Hg2S2O6 (space group P-1); rev-vdW-DF2; mean atomic volume 16.2 A^3/atom
Zr$_{5}$Pb$_{2}$Te (space group Cmcm, No. 63); r²SCAN+rVV10; mean atomic volume 22.9 A^3/atom
Be$_{2}$PH (space group P2$_{1}$/m, No. 11); r²SCAN+rVV10; mean atomic volume 11.0 A^3/atom
CaPbSe$_{2}$ (space group R$\bar{3}$m, No. 166); r²SCAN+rVV10; mean atomic volume 27.5 A^3/atom